{"compound": "LuCuO2", "space_group": "P6_3/mmc, hexagonal", "method": "r2SCAN meta-GGA", "maximum phonon frequency [1/cm]": 743, "average phonon wavenumber [1/cm]": 297, "Debye temperature from the mean phonon frequency [K]": 570, "largest phonon band gap [1/cm]": 111, "zero-point energy [meV/atom]": 55.2, "constant-volume specific heat (Cv, 298 K) [J/(g K)]": 0.300}